First-principles data

Formula, Symmetry, System, Functional, Remark, Result
a free-standing (001) film of 6 cation layers cut from monoclinic (P21/c) HfO2, -, "2×1 cell, bare, doped with 2 Y for Hf and 1 O vacancy per 53 Å² cell, dopants in the outermost cation layer", PBEsol on r2SCAN+rVV10 geometries, not checked against measurements, dopant formation energy with bixbyite Y2O3 as source and monoclinic HfO2 as sink -0.276 eV per Y; doping-induced change in the vacuum level difference (dopant-side surface minus opposite surface) -0.69 eV
palladium diffusion along the Σ5 (310)[001] symmetric tilt grain boundary in fcc gold, -, -, RPBE, the same calculation in r2SCAN missed its lab check; may depend on the cell's width, energy penalty for Pd as an interstitial or interstitialcy relative to its most stable state there 0.60 eV
"bare, unpassivated (110) NiAl", -, "Si atom (in Cl3Si; bonded to 3 Cl, and to Ni of the surface) of reacted SiCl4 (split into Cl3Si (on Al and Ni) and Cl (on Al and Ni)), coverage 1.08 per nm²", r2SCAN ΔSCF on r2SCAN+rVV10 geometries, "its lab check passed, but had no case like this; other products may be lower", "Si 2p3/2 binding energy (referenced to the Fermi level, calibrated to one measured line) 101.62 eV"
a free-standing (010) film of 6 cation layers cut from monoclinic (P21/c) HfO2, -, "at -1.5% biaxial strain, bare", one-shot HSE06 on r2SCAN+rVV10 orbitals and geometries, not checked against measurements; the k-mesh can miss a band edge, "mean electron affinity χ of the two faces, referenced to the bulk conduction band minimum 3.27 eV"
reaction TiCp(NH)* + H* → Ti(NH)* + CpH* on N/Ti-terminated TiN(100), -, -, RPBE//rev-vdW-DF2, this method puts whole depositions too far uphill, "energy change of the surface reaction, each species adsorbed on its own 2.43 eV"
gaseous ZrCl3(OAc), -, name: (acetato)trichlorozirconium, ωB97X-D3(BJ), -, zero-point vibrational energy 1.511 eV
hydrogen interstitial near the heterointerface of an amorphous HfO2 film on amorphous In3GaZn2O8, -, "0.2 Å into the amorphous HfO2 from interface 1, bonded to 1 O at charge +1, bonded to 1 In + 1 Zn at charge -1", HISS, one site in one model; one charge is only metastable; the same calculation in HSE06 missed its lab check, "E(+1/-1) − EV, with EV of amorphous In3GaZn2O8 3.45 eV"
reaction Si(CH3)(N(C(CH3)(NCH3))(CH3))* → SiN(C(CH3)(NCH3))(CH3)* + CH3* on Ru(0001), -, -, RPBE//rev-vdW-DF2, -, transition-state energy relative to the adsorbed reactant 1.33 eV
α-cristobalite SiO2(101) with 4.9 single silanols per nm², -, "C atom (bonded to 3 H and N; one of 2 alike) of intact adsorbed AlH3(NEtMe2), coverage 0.61 per nm²", PBEsol ΔSCF on r2SCAN+rVV10 geometries, "its lab check passed, but had no case like this", "C 1s binding energy (referenced to the vacuum level of the adsorbate-free surface, calibrated to one measured line) 291.62 eV"
amorphous gallium zinc oxide with an atomic Ga:Zn ratio of 5:1, -, "Ga atom (bonded to 5 O at 1.88 to 2.01 Å) (the lower in coupling of 2 such), defect-free, quenched sample 1", r2SCAN with semicore states, such values missed their lab check; a learned potential made the glass, ⁷¹Ga QCC (C_Q) -17.6 MHz
bare Mo(110) surface, -, "surface Mo atom (bonded to 10 Mo, and to Al of the adsorbate; 0.1 Å below the adsorbate-free surface's top heavy atom; one of 2 alike) beside the adsorbed product of the step AlMe3 → AlMe2* + Me*, coverage 0.89 per nm²", RPBE ΔSCF on r2SCAN+rVV10 geometries, "its lab check passed, but had no case like this; the product may have lower forms", "Mo 3d5/2 binding energy (referenced to the Fermi level, calibrated to one measured line) 227.50 eV; Mo 3d5/2 core-level shift with respect to the substrate line -0.40 eV"
Mg on V(100) in pseudomorphic registry, -, 1 monolayer, r2SCAN+rVV10, the slab's magnetism may be an artefact, "Φ 3.33 eV; shortest distance between the first layer and substrate V atoms 2.89 Å; Bader charge per atom in the first layer 1.13 e; layer-resolved Hirshfeld spin moment per atom of the top layer, absolute value 0.05 Bohr magnetons"
amorphous indium zinc oxide with an atomic In:Zn ratio of 1:2, -, "O atom (bonded to 2 In and 2 Zn; 2.99 Å from the defect) at an O vacancy holding two H (charge +2; as one H on metal and a hydroxyl; the missing O was bonded to 2 In and 2 Zn; nearest metals Zn at 2.0 Å, In at 2.1 Å, In at 2.6 Å, Zn at 3.0 Å and Zn at 3.0 Å)", HSE06 on r2SCAN geometries, such values missed their lab check; a learned potential made the glass, C_Q(¹⁷O) -3.84 MHz
Cu2O, Pn-3m, interstitial As, r2SCAN meta-GGA, this charge state isn't settled, "d_min(As–O), q = +1 1.91 Å; d_min(As–Cu), q = 0 2.30 Å; d_min(As–Cu), q = -1 2.28 Å"
α-Al2O3, R-3c, "C on Al's site next to interstitial H, charge -1, spin 1/2, about C1 symmetry, nucleus: Al with 6 O at 1.83 to 2.02 Å, 2.94 Å from the atom with the most spin", HSE06 hybrid DFT, this charge is never the stable one, quadrupole coupling constant CQ(²⁷Al) 8.21 MHz; EFG asymmetry parameter η 0.19; net spin within the atom's Voronoi cell 0.002 electrons; s-orbital spin population in the atom's PAW sphere 0.001 electrons; l = 1 component of the spin population in the atom's PAW sphere 0.001 electrons
amorphous indium zinc oxide with an atomic In:Zn ratio of 1:1, -, "O atom (bonded to 2 In and 1 Zn; 2.50 Å from the defect) at an O vacancy holding one H (charge -1; as H on metal; the missing O was bonded to 4 In; nearest metals In at 1.9 Å, In at 2.1 Å, In at 2.3 Å, In at 2.6 Å and Zn at 3.1 Å)", r2SCAN meta-GGA, "not checked against measurements; a learned potential made the glass; it may ionize in a larger cell; metals trap two of the electrons, and in HSE06 such forms are almost never as stable as charge +1; without the cell's charged background, about 0.2 eV higher per unit of positive charge; with the core hole its sign may differ", initial-state O 1s core-level binding energy shift relative to the O average in the defect-free film -0.50 eV; initial-state O 1s core-level binding energy shift relative to the same atom in the defect-free structure -0.02 eV
the gas-phase dissociative electron attachment e⁻ + Hf(iPr)Cl3 → Hf(iPr)Cl2 + Cl⁻, -, -, PBE0-D3(BJ)//ωB97X-D3(BJ), not checked against measurements, thermodynamic threshold energy at 0 K 1.89 eV
gaseous HfCl2(NH2)2, -, name: diamidodichlorohafnium, binary-encounter-Bethe (BEB) theory on Hartree-Fock orbitals with an ωB97M-V threshold, not checked against measurements; Hartree-Fock's electronic state may differ from DFT's, total ionisation cross section σ_ion for 10 eV electrons 0.00719 Å²; total ionisation cross section σ_ion for 12 eV electrons 0.306 Å²; total ionisation cross section σ_ion for 15 eV electrons 1.92 Å²; total ionisation cross section σ_ion for 20 eV electrons 5.49 Å²; total ionisation cross section σ_ion for 30 eV electrons 10.2 Å²; total ionisation cross section σ_ion for 50 eV electrons 14.0 Å²
β-Si3N4, -, "Ti_i center, in its lowest form at each charge", HSE06 hybrid DFT, the supercell may bias an open shell's anisotropy; not checked against measurements, "gradient of formation energy against tensile biaxial strain, (001) plane, charge +2, p-type limit (EF at VBM) -110 meV/%; strain coefficient of the formation energy for uniaxial stress along [100], tension positive, charge state q = +2, EF = VBM -32 meV/%"
cubic Y2O3, "Ia-3, No. 206", "O_i center, charge -1, spin 1/2, about C1 symmetry, nucleus: O with 4 Y at 2.26 to 2.46 Å and 1 O at 2.29 Å, part of the defect and with the most spin", r2SCAN on HSE06 geometries, this charge is never the stable one; in a test radical the isotropic part was over 25% off the all-electron value, a_iso(¹⁷O) -80.6 MHz; anisotropic part b of the ¹⁷O hyperfine interaction (A∥ = a_iso + 2b) -96.1 MHz
neutral Si atom interacting with a neutral Sc atom in vacuum, -, "lowest electronic state found, head-on collision, by centre-of-mass energy", scalar-relativistic CCSD(T), not checked against measurements, closest-approach distance at 1000 eV 0.4351 Å; closest-approach distance at 3000 eV 0.2786 Å
cyclo-CH2CHCHCHCHCH adsorption structure on Rh(111), -, -, rev-vdW-DF2, -, "net adsorbate charge (Bader partitioning of the electron density) -0.09 e; adsorbate-induced work function change, one adsorbate per 1.01 nm² -1.06 eV; top harmonic vibrational frequency of the adsorbed species 3031 cm-1"
reaction cyclo[CH(Si)CHCHCHCH]* → (Cp)* + Si* on Sc/Si-terminated ScSi(010) (axes c < a < b), -, -, r2SCAN+rVV10//rev-vdW-DF2, not checked against measurements; the program warned about an electronic state, "energy change of the surface reaction, each species adsorbed on its own -1.51 eV"
scission of surface-bound CCHC into surface-bound CHC and a carbon adatom on Co(0001), -, -, rev-vdW-DF2, not checked against measurements, "energy change of the surface reaction, each species adsorbed on its own 0.11 eV"
(110) surface of silicon with one H atop every top-layer Si atom, -, "etch step (*Si)(*SiH)2SiCl + Cl(g) → (*SiH)2SiCl2 + *Si• (Cl• breaking the Si-Si back bond), 1.25 nm² cell", HSE06-D3(BJ)//r2SCAN+rVV10 with a CCSD(T) cluster correction, not checked against measurements; without the halogen atom's spin-orbit coupling, E(product) − E(separated reactants) -1.51 eV
decomposition of adsorbed Ta(NH)Br to adsorbed TaNBr and adsorbed H on the nitrogen-terminated (10-11) face of ε-TaN, -, -, harmonic transition-state theory on optB88-vdW//rev-vdW-DF2, the same calculation in rev-vdW-DF2 missed its lab check on barriers, "log10(kf/s⁻¹) at 200 °C 5.0; log10(kf/s⁻¹) at 300 °C 6.4; log10(kf/s⁻¹) at 400 °C 7.4; common logarithm of the rate constant of the back reaction in s⁻¹ per site, at 300 °C and unit coverages 0.0"
amorphous InGaZnO4, -, "Zn atom (bonded to 4 O; 2.97 Å from the defect) at interstitial H (charge -1; as H on metal; nearest metals Ga at 1.5 Å, Zn at 2.3 Å, Ga at 2.5 Å, Ga at 2.9 Å and Zn at 3.0 Å)", r2SCAN meta-GGA, such values missed their lab check; a learned potential made the glass; the structure isn't a minimum in HSE06; usually not the lowest form at this charge, ⁶⁷Zn quadrupolar coupling constant C_Q 15.1 MHz; EFG asymmetry parameter η 0.49
"polar orthorhombic (Pca21) HfO2 with 50% Zr on the cation sites, the dopants filling adjacent cation planes in turn, normal to the a axis", -, "stress-free, Hf16Zr16O64 cell, single domain, axis 1 the long one and 3 along the polarization as counted from fluorite", HSE06 hybrid DFT, not checked against measurements, "piezo coefficient d33 -1.7 pm/V; piezo coefficient d31 -4.0 pm/V; piezo coefficient d32 -2.0 pm/V; piezo coefficient d15 -3.5 pm/V; piezo coefficient d24 6.2 pm/V; thin-film piezoelectric coefficient d33,f along c, substrate-clamped -3.33 pm/V"
oxygen interstitial near the heterointerface of an amorphous HfO2 film on amorphous InGaZn4O7, -, "7.1 Å into the amorphous InGaZn4O7 from interface 1, bonded to 1 In + 1 O + 1 Zn at charge 0, bonded to 1 Ga + 1 In + 1 Zn at charge -2", HSE06 hybrid DFT, one site in one model; the glass itself may hold the carrier; the defect moves or rebonds away from this site; not converged with the cell's size; this method missed its lab check, "E(0/-2) − EV, with EV of amorphous InGaZn4O7 1.72 eV; trap level (0/-2) below EC of a-InGaZn4O7 0.76 eV; E(0/-2) − EV, with EV of amorphous HfO2 1.40 eV; trap level (0/-2) below EC of a-HfO2 4.15 eV"
gaseous Ni(CH3N(CH3)CH2CHN(CH3)CH3)Cl2, -, -, ωB97X-D3(BJ), spin-contaminated, molecular dipole moment 7.64 D
diamond (C), -, "Ru_C center, net spin 0 μB at charge 0 and 1 μB at charge -1", HISS, "such barriers missed their lab check, and real ones can be far lower", "Eb (Marcus), electron capture, q = 0 0.07 eV"
"ZrO2(-111) (monoclinic, hydroxylated, bridging OH at 4.5 nm⁻²)", -, "C atom (in C6H18N3Zr; bonded to 3 H and N; one of 6 alike) of the adsorbed product of the step O-H* + Zr(NMe2)4 → O-Zr(NMe2)3* + HNMe2, coverage 0.75 per nm²", r2SCAN ΔSCF on r2SCAN+rVV10 geometries, "its lab check passed, but had no case like this; the product may have lower forms", "C 1s binding energy (referenced to the vacuum level of the adsorbate-free surface, calibrated to one measured line) 290.10 eV"